First-principles data

Formula	System	Method	Remark	Result
monoclinic P21/c HfO2	pinned to the (001) surface mesh of the polar phase at 0% biaxial strain, own lowest-energy film orientation	DFT (PBEsol)	not checked against measurements	orientationally averaged static dielectric constant, clamped cell 18.3; static εzz at fixed strain, z along the film normal, the long axis along z and the twofold axis normal to z 15.2; ε∞ (mean) 4.98; smallest principal value of εr^S (static) 14.9; middle eigenvalue of the static dielectric tensor at fixed strain 19.4; highest principal static k value at fixed strain 20.4
tetragonal (P42/nmc) HfO2:Ca with Ca at a cation-site fraction of 6.25% and compensating V_O at an O-site fraction of 3.12%	epitaxial constraint: polar phase (001), biaxial strain 0%, orientation of lowest energy for this phase, 1 SQS, Hf30Ca2O62	r2SCAN+rVV10	this method missed its lab check; the tetragonal cell is distorted, and is tetragonal only on average	orientationally averaged static dielectric constant, clamped cell 25.7; static κ normal to the film at fixed strain, in-plane fourfold axis 26.8; smallest principal value of εr^S (static) 22.4; middle eigenvalue of the static dielectric tensor at fixed strain 26.3; highest principal static k value at fixed strain 28.6
Y-substituted polar orthorhombic HfO2 with Y on 6.25% of cation sites and 1.56% of the O sites vacant to compensate it	(111) epitaxial film, +2% biaxial strain, alloy modeled by one Hf30Y2O63 SQS	DFT-LDA	not checked against measurements	orientationally averaged static dielectric constant, clamped cell 24.0; static relative permittivity εr along the film normal at constant strain 22.7; ε∞ (mean) 5.07; static k value along the long a-axis at fixed strain 20.4; κ along b (static, fixed strain) 25.6; static relative permittivity εr along the polar c-axis at constant strain 26.0
Mg-substituted polar orthorhombic Hf0.5Zr0.5O2 with Mg on 6.25% of cation sites and 3.12% of the O sites vacant to compensate it	(001) epitaxial film, 0% biaxial strain, alloy modeled by one Hf15Zr15Mg2O62 SQS	DFT-LDA	not checked against measurements	orientationally averaged static dielectric constant, clamped cell 23.8; static relative permittivity εr along the film normal at constant strain 26.9; ε∞ (mean) 5.17; static k value along the long a-axis at fixed strain 20.2; κ along b (static, fixed strain) 24.4; static relative permittivity εr along the polar c-axis at constant strain 26.9
tetragonal (P42/nmc) Hf0.5Zr0.5O2:B with B at a cation-site fraction of 12.5% and compensating V_O at an O-site fraction of 3.12%	zero stress, one Hf14Zr14B4O62 special quasirandom structure (SQS)	r2SCAN meta-GGA	the same calculation in r2SCAN+rVV10 missed its lab check; the tetragonal cell is distorted, and is tetragonal only on average; the cell is held, and may deform if free	orientationally averaged static dielectric constant, clamped cell 31.3; smallest principal value of εr^S (static) 20.0; middle eigenvalue of the static dielectric tensor at fixed strain 28.3; highest principal static k value at fixed strain 45.7
tetragonal (P42/nmc) Hf0.5Zr0.5O2 with Ti on 12.5% of the cation sites	clamped to the polar phase's (001) plane at +2% biaxial strain, in its own lowest orientation, one quasi-random Hf14Zr14Ti4O64 cell	r2SCAN meta-GGA	the same calculation in r2SCAN+rVV10 missed its lab check; the tetragonal cell is distorted, and is tetragonal only on average	orientationally averaged static dielectric constant, clamped cell 32.2; static κ normal to the film at fixed strain, in-plane fourfold axis 35.7; smallest principal value of εr^S (static) 18.6; middle eigenvalue of the static dielectric tensor at fixed strain 32.8; highest principal static k value at fixed strain 45.1
4-formula-unit SrTiO3 perovskite supercell with 1 Hf substituted for Ti	monodomain P1 phase in a (110) film, misfit strain um = 0%, pseudocubic axes a ≤ b, constant-strain conditions, T = 0 K	DFT-LDA	the same calculation in r2SCAN+rVV10 missed its lab check; a very soft mode makes the permittivity uncertain normal to the film; for one orientation of the dopants; the cell is polar, so this may be a frozen ferroelectric's response; omits the quantum motion that keeps real SrTiO3 non-polar	avg. static dielectric constant κ 129; static εr perpendicular to the film surface 162; zero-frequency relative permittivity along a 164; εb(0) 152; static relative permittivity along the c axis 71.7
polar orthorhombic (Pca21) HfO2 with N on 3.12% of the anion sites and compensating vacancies on 1.56% of the O sites	(001) film at +2% biaxial strain, Hf32O61N2 cell	r2SCAN meta-GGA	not checked against measurements	orientationally averaged static dielectric constant, clamped cell 23.9; static relative permittivity εr along the film normal at constant strain 24.5; ε∞ (mean) 4.76; static k value along the long a-axis at fixed strain 20.7; κ along b (static, fixed strain) 26.6; static relative permittivity εr along the polar c-axis at constant strain 24.5